DFT results

formula & space group & case & theory & remark & result & experiment \\
\hline
GaAs & No. 166 & - & DFT (PBE) & - & B$_0$ 54 GPa & GaAs (F-43m): bulk modulus = 75.4 GPa (298 K, adiabatic) \\
zinc-blende InP & - & - & DFT (PBEsol) & doubtful & static relative permittivity 15.3 & static permittivity = 12.4 (300 K) \\
Cs2FeGaS4 & C2 & +1.5% biaxial strain in the (001) plane & SevenNet-l3i5 (machine-learned potential) & - & cell volume per atom 32.8 Å^3/atom & - \\
Pt$_6$PbSi$_2$ & No. 189 & - & DFT (PBEsol) & - & volumetric mass density 16.64 g/cm^3; nearest-neighbor distance averaged over all atoms 2.495 angstrom; cell parameter a 6.928 angstrom; unit cell dimension c 3.442 angstrom; average distance from the Pb site to its 9 nearest neighbors 2.742 angstrom & - \\
MnN & Fm-3m & - & DFT (PBE) & not the ground state & net magnetic moment μ 1.31 Bohr magnetons per atom & - \\
InAlO$_3$ & No. 12 & using the InGaO$_3$ cell parameters & DFT (PBEsol) & - & nearest-neighbor distance averaged over all atoms 1.958 angstrom; average distance from the Al site to its 6 nearest neighbors 2.006 angstrom & - \\
Pb3ZrPtO7 & I4mm & - & DFT (PBE) & doubtful & density of states within about 0.4 eV of the Fermi energy 0.128 states/eV per atom & - \\
rutile TiO2 & P42/mnm & +2.4% biaxial strain in the (001) plane & DFT-LDA & - & elastic strain energy 13.64 meV atom⁻¹; average in-plane normal stress (+ tensile, − compressive) 8.803 GPa & - \\
CaNi2O4 & I41/a & +2.4% biaxial strain in the (001) plane & DFT (PBEsol) & - & maximum site-projected spin moment 0.653 Bohr magnetons; elastic strain energy 7.006 meV atom⁻¹; average in-plane normal stress (+ tensile, − compressive) 4.366 GPa & - \\
ordered HfS$_{1.75}$Se$_{0.25}$ & No. 156 & (0001) in-plane biaxial strain of -1.5% & revPBE & - & m$_h$* (harmonic average over directions) 0.335 m_e & - \\
TaMo2C3 & P-6m2 & - & DFT (PBEsol) & doubtful: it includes the strain energy of another functional's geometry & formation enthalpy -0.22 eV/atom & - \\
cubic AlAs & - & (001) in-plane biaxial strain of -0.5% & GLLB-SC & - & theoretical band gap E$_g$ 2.53 eV & unstrained AlAs (F-43m): band gap = 2.16 eV (298 K) \\
LaAu & Cmcm & - & DFT (PBEsol) & - & minimum optical phonon frequency ω$_{min}$ at the Γ point (imaginary modes negative) 59.64 cm^-1 & - \\
ordered Ta$_{0.5}$Nb$_{0.5}$C & No. 166 & using the TaMoC$_2$ cell parameters & DFT (PBE) & - & theoretical band gap E$_g$ 0.00 eV & - \\
WGeO$_4$ & No. 123 & - & rev-vdW-DF2 & without LO-TO splitting & maximum zone-center phonon frequency (no LO-TO splitting) 620 cm^-1 & - \\
LiMg2Pt & Fm-3m & +0.5% biaxial strain in the (001) plane & PET-OMAD-S (machine-learned potential) & - & cell volume per atom 16.1 Å^3/atom & - \\
Sb$_2$SSeI$_2$ & No. 31 & - & MACE-MPA-0+D3(BJ) (machine-learned potential) & - & formation enthalpy -0.53 eV/atom & - \\
Ag2SnWO6 & R-3 & - & r2SCAN meta-GGA & - & m$_h$* (harmonic average over directions) 1.971 m_e & - \\
ordered Hf$_{0.5}$Zr$_{0.5}$O$_2$ & No. 115 & - & DFT (PBE) & doubtful: it includes the strain energy of another functional's geometry & formation enthalpy -3.46 eV/atom & - \\
LaW$_2$MnO$_8$ & No. 2 & - & PBE+U & - & maximum site-projected spin moment 4.570 Bohr magnetons & - \\
MoSSe & - & sheet & DFT (PBEsol) & doubtful & conduction band minimum below the vacuum level 3.61 eV & - \\
zinc-blende Si$_{0.5}$Ge$_{0.5}$ & - & (001) in-plane biaxial strain of -1.5% & DFT (PBEsol) & - & minimum optical phonon frequency ω$_{min}$ at the Γ point (imaginary modes negative) 416.1 cm^-1 & - \\
La5YO9 & P3m1 & - & MACE-MPA-0 (machine-learned potential) & - & B$_0$ 110 GPa & - \\
Fe2RhCo & Cmmm & +1% biaxial strain in the (100) plane & PW91 & - & density of states within about 0.2 eV of the Fermi energy 0.897 states/eV per atom; near-E$_F$ spin polarization -62.24 %; maximum site-projected spin moment 2.940 Bohr magnetons & - \\